Compound	Case	Method	Remark	Result
gas-phase reaction SiCl3N(C(CH3)(NCH(CH3)2))(CH(CH3)2) → CH3CH(CH3)NC(CH3)NC(CH3)CH3 + SiHCl3	-	r²SCAN-D4//PBE0-D3(BJ)	the same calculation in ωB97M-V missed its lab check on main-group barriers	activation enthalpy at 298 K (one step) 196.5 kJ/mol
gas-phase reaction Rh(C5Me5)(chd) + H2 → RhH(chd) + C5Me5H	chd: 1,3-cyclohexadiene	ωB97M(2)//PBE0-D3(BJ)	not checked against measurements; the saddle lies below the separated products; oxidative addition wasn't searched	activation enthalpy at 298 K (one step, from separated reactants) 198.3 kJ/mol